{"compound": "sodalite-type WAl6Ca4O16", "space_group": "I-43m", "expt.": "WAl6Ca4O16 (sodalite type): bulk modulus = 59 GPa", "method": "HSE06", "bulk modulus K [GPa]": 89}